Simulation summary

monoclinic Bi3Sb2S2 (space group #12); r2SCAN; mean distance between the sulfur site and the 5 closest atoms: 3.036 angstrom
Ag5S2Cl (space group C2/m); HSE06; mean distance between the sulfur site and the 5 closest atoms: 2.481 angstrom